DFT results

ThCuPO in P4/nmm, no. 129 | r²SCAN+rVV10 | cell volume per atom 15.6 Å^3/atom